Calculated properties

compound & space group & case & method & remark & result \\
\hline
Se$_3$Ta$_2$ (110) & No. 11 & 11.9 Å film & PBEsol & - & work function φ 3.49 eV \\
TiZnZr$_4$ (110) & No. 123 & 8.7 Å film & r2SCAN & - & mean nearest-neighbour distance 2.855 Å; film thickness measured between the outermost atomic centers 6.638 Å; separation of the closest pair of atoms 2.836 Å \\
GeNiPd & No. 129 & Bi atom occupying a Ni lattice site, 1 in 8 & PET-OMat-S (machine-learned potential) & - & substitution energy E$_{sub}$ 4.14 eV \\
MgRuGa & - & (110) film, about 14 Å thick & PBEsol & - & work function φ 4.25 eV \\
Ir$_2$Zr & No. 141 & Ta atom occupying a Zr lattice site, 1 in 8 & r2SCAN & - & substitution energy E$_{sub}$ 0.33 eV \\
Ge$_6$Na & No. 63 & - & r2SCAN & - & mean density of states in a window of roughly ±0.4 eV centred on E$_F$ 0.276 states/eV per atom; isotropic shear modulus μ (Hill approximation) 22.56 GPa; polycrystalline Young's modulus (Hill) 59.44 GPa; Γ-point frequency of the computational cell's topmost phonon branch 267.1 cm⁻¹; polycrystalline Poisson's ratio ν (Hill average) 0.317; polycrystalline longitudinal sound velocity 4.152 km s⁻¹ \\
O$_4$SrTe (001) & No. 15 & 6.2 Å film & N12 & - & ionization energy 6.00 eV \\
InBP2 & P3m1 & (11-20) surface, 7.2 Å film & r2SCAN+SOC & - & theoretical lowest direct bandgap 1.253 eV \\
GeHf$_2$ (100) & No. 140 & 6.5 Å film & PBEsol & - & mean density of states in a window of roughly ±0.2 eV centred on E$_F$ 0.852 states/eV per atom \\
Co$_2$Ni$_6$Pd (001) & No. 12 & 21.3 Å film & LDA & - & mean density of states in a window of roughly ±0.2 eV centred on E$_F$ 1.341 states/eV per atom; spin polarization near E$_F$ -76.69 %; maximum atom-resolved spin moment 1.692 μB \\
C$_3$Nb$_3$Zr (11$\bar{2}$0) & No. 160 & 7.9 Å film & rMS-RPBEl & - & mean density of states in a window of roughly ±0.2 eV centred on E$_F$ 0.666 states/eV per atom \\
monoclinic O$_3$W & No. 14 & Cd atom occupying a W lattice site (site 2 of 2), 1 in 8 & PBEsol & - & total magnetization of the cell 2 μB; maximum atom-resolved spin moment 0.930 μB \\
Pd6Ge2Sb & P-62m & - & r2SCAN & - & mean density of states in a window of roughly ±0.2 eV centred on E$_F$ 0.148 states/eV per atom \\
KMg$_4$Sb$_3$ & No. 123 & Ag atom occupying a Mg lattice site, 1 in 16 & r2SCAN+D4 & doubtful & total magnetization of the cell 0.250 μB; maximum atom-resolved spin moment 0.059 μB \\
Zn5S2SeTe2 & Cm & - & PET-MAD-S 1.6 (machine-learned potential) & without LO-TO splitting & highest phonon wavenumber at q = 0 (without LO–TO splitting) 304 cm⁻¹ \\
LiRuSiTa (110) & No. 216 & 14.8 Å film & r2SCAN & - & work function φ 3.59 eV \\